Simulation summary

formula & functional & work of separation per unit area [J/m^2] & closest atomic contact across the interface [angstrom] & interfacial dipole energy [eV] \\
\hline
CsF(110) [Fm-3m]/InGaZnO4(11-20) [R3m] junction & r2SCAN+rVV10 & 0.649 & 1.87 & -1.73 \\